Simulation summary

LAK ΔSCF on r²SCAN geometries run on amorphous InGaZnO4 of low density (4.75 g/cm³), In atom (with a share of the trapped electrons; neighbours O at 2.02, 2.03 and 2.12 Å; nearest metal Ga at 2.80 Å; 1.83 Å from the defect) at an O vacancy (charge 0; the missing O was bonded to 2 In and 1 Ga; nearest metals In at 1.7 Å, Ga at 1.7 Å, In at 1.8 Å, Zn at 3.4 Å and In at 3.8 Å) (remark: not checked against measurements; a learned potential made the glass) finished: EB(In 3d) − ⟨EB(In 3d, defect-free film)⟩ = -0.04 eV